According to SevenNet-0 (machine-learned potential), GeSi5 (P21/m) has an energy of formation of 0.0 eV per atom.

At the GGA-PBEsol level, platinum digermanide (Fm-3m, no. 225) shows an energy of formation of -0.4 eV per atom.

According to HSE, Ga2Pd3Mg3 (Cmcm, no. 63) (remark: doubtful: it includes the strain energy of another functional's geometry) has an energy of formation of -0.7 eV per atom.

According to DFT-LDA, In3PAs2 (Imm2) (remark: doubtful: it includes the strain energy of another functional's geometry) has an energy of formation of -0.2 eV per atom.

According to GGA-PBEsol, AlNiYb (P-62m, no. 189) has an energy of formation of -0.5 eV per atom.

At the HSE level, BiIn2NiPd (P3m1, no. 156) (remark: doubtful: it includes the strain energy of another functional's geometry) shows an energy of formation of -0.3 eV per atom.

At the HSE level, MoW2Ta2 (R-3m, no. 166) (remark: doubtful: it includes the strain energy of another functional's geometry) shows an energy of formation of -0.1 eV per atom.

At the TM level, ZnZr2Mg2 (I4/mmm, no. 139) (remark: doubtful: it includes the strain energy of another functional's geometry) shows an energy of formation of -0.1 eV per atom.